First-principles data

We ran PBEsol on HSE06 geometries on carbon replacing nitrogen next to zinc replacing aluminum in AlN (charge -1, spin 1/2, about C3v symmetry, nucleus: Al with 4 N at 1.85 to 1.90 Å, 3.74 Å from the atom with the most spin, mean of 6 alike) and found that its quadrupole coupling eQVzz/h of ²⁷Al is -3.80 MHz and its net spin on the atom (in its Voronoi cell) is 0.000 electrons.